First-principles data

Ge(001)-(2×1) with all other surface sites capped by H, reaction Cl* + H* → HCl(g) (recombinative desorption; both atoms leave one Ge atom) with both atoms from the first of two neighbouring top atoms that aren't dimerised (GeH-Cl and SnH-H), 2.56 nm² cell; rev-vdW-DF2//r²SCAN+rVV10 (remark: not checked against measurements); energy of reaction to the separated products 0.95 eV; reaction energy with products still adsorbed 0.78 eV; desorption energy of the gaseous product 0.17 eV
Si(100)-(2×1) slab with one OH at the same end of every dimer in a row and one H at the opposite end, O atom (in C5H2F6O2; bonded to H and C; accepting an H bond from O, donating an H bond to O) of reacted hexafluoroacetylacetone (enol) (inserted into a surface Si-Si bond), coverage 0.85 per nm²; r²SCAN on r²SCAN+rVV10 geometries (remark: other products may be lower); Bader charge on O in the ground state -1.19 e; final-state partial charge on O from Bader analysis, including the charge of the core hole -0.74 e; adsorbate's uptake of Bader electrons in response to core ionisation (overstates the charge transfer) 0.19
quartz (silicon(IV) oxide) (#154), C-for-Si substitution (C_Si); hybrid DFT (HSE06) (remark: the carriers may be the host's own; a charge may not be stable); highest stable charge state 2 e
CH3NCH2/C49-TiSi2(021) (Si-terminated, a < c < b); rev-vdW-DF2; minimum bond length from adsorbed-species carbon to surface silicon 2.01 Å; minimum bond length from adsorbed-species nitrogen to surface silicon 1.83 Å; minimum bond length from adsorbed-species nitrogen to surface titanium 2.38 Å; maximum C-H bond length within the adsorbate 1.11 Å; maximum C-N bond length within the adsorbate 1.50 Å